Simulation summary

crystal	symmetry	system	functional	remark	result
NiV<sub>6</sub>P	P3	-	PET-OMat-S (machine-learned potential)	-	v<sub>t</sub> (polycrystal) 3.839 km/s; Debye temperature derived from elastic moduli 548.0 K
Ti<sub>6</sub>Sb<sub>2</sub>O	C2/m	-	DFT-HSE06	-	electronic DOS in a window of about ±0.2 eV centered on the Fermi energy 0.573 states/eV per atom
Bi<sub>2</sub>Sn<sub>2</sub>Ca	P6<sub>3</sub>/mmc	-	DFT-r2SCAN	-	average volume per atom 37.8 Å^3/atom
NpPSe	P4/nmm	-	DFT-HSE06	-	average volume per atom 20.9 Å^3/atom
caesium hexafluorouranate(V)	R-3	-	HISS	-	calculated energy band gap 6.16 eV
Co<sub>2</sub>Ti<sub>5</sub>	C2/c	at 5 GPa	DFT (LDA)	doubtful: the cell's symmetry or starting geometry may have kept it from a lower structure	electronic DOS in a window of about ±0.4 eV centered on the Fermi energy 1.091 states/eV per atom
BiSc<sub>3</sub>N	Pm-3m	-	DFT-PBEsol	-	average volume per atom 17.6 Å^3/atom
Al5H9	I4mm	-	r²SCAN+D3(BJ)	-	onset of the high-absorption region (α ≥ 10/μm) 3.177 eV; reflectance at 589 nm 13.38 %; index of refraction at 589 nm 2.154; extinction coefficient at 589 nm 0.000; index of refraction at 193 nm 1.881; extinction coefficient at 193 nm 1.120
CdSr2RhO5	Immm	-	DFT-r2SCAN	-	average volume per atom 14.2 Å^3/atom
PdIr<sub>2</sub>Zr	P4/mmm	-	vdW-DF-cx	-	average volume per atom 15.4 Å^3/atom
Fe<sub>6</sub>BSi<sub>2</sub>	P-62m	-	PET-OMat-S (machine-learned potential)	-	min. optical phonon freq. at Γ (imag. as negative) 93.27 cm-1
infinite-layer CuSrO<sub>2</sub>	-	-	DFT-PBEsol	-	Debye temperature derived from elastic moduli 490.8 K
V3PtB4	Pmmm	-	SG4	-	formation enthalpy -0.77 eV per atom
Zn<sub>5</sub>Hg<sub>2</sub>S<sub>7</sub>	I-4m2	-2% biaxial strain in the (001) plane	DFT-PBEsol	-	conduction-band effective mass 0.13 mₑ
KRhCl6	R-3	-	DFT-r2SCAN	doubtful: a missing or small moment may come from starting with too little spin, or none	calculated energy band gap 0.00 eV
Ta5CN4	R-3m	at 3 GPa	DFT-r2SCAN	-	average volume per atom 10.7 Å^3/atom
Ta2Fe3Ni	R-3m	spins 120° order	DFT (LDA)	doubtful: the smearing may have much effect on the result	maximum spin magnetic moment on a single atom 0.108 μB; ΔE vs. the FM-start solution 72.16 meV per Fe atom
Cu<sub>2</sub>Rh<sub>5</sub>Mn	I4/mmm	-0.8% biaxial strain in the (100) plane	HSEsol	-	net magnetic moment μ 0.41 Bohr magnetons per atom
Ti<sub>2</sub>WSi<sub>2</sub>C<sub>5</sub>	R3m	-	TM	doubtful: it includes the strain energy of another functional's geometry	formation enthalpy 0.04 eV per atom
TiAg2Al	Fm-3m	on the lattice of TiCu2Al	SOGGA	-	elastic tensor component C<sub>44</sub> 163.8 GPa; Poisson's ratio (Hill) 0.399
SnRaLiNaSe<sub>4</sub>	I-4	-	PET-MAD-S 1.6 (machine-learned potential)	-	average volume per atom 29.9 Å^3/atom
Co3Cu2AgSb6	R-3	-	PET-OMat-S (machine-learned potential)	-	G<sub>Hill</sub> 35.94 GPa; modulus of elasticity (Hill average) 95.40 GPa; elastic tensor component C<sub>11</sub> 138.6 GPa; elastic tensor component C<sub>12</sub> 76.34 GPa; elastic tensor component C<sub>13</sub> 61.57 GPa; elastic tensor component C<sub>33</sub> 151.5 GPa
rutile vanadium(IV) oxide	-	spins up-down-up-down	WC	-	relative energy (FM start = 0) 64.94 meV per V atom
C<sub>4</sub>H<sub>20</sub>Cl<sub>6</sub>Ir<sub>2</sub>O<sub>6</sub>	P-1	+1.6% biaxial strain in the (001) plane, other dimensions held	r²SCAN+D3(BJ)	-	mean NN distance 1.291 Å; shortest H–X distance (X in the first shell) 0.978 Å; d<sub>max</sub> from H to its first coordination shell 1.090 Å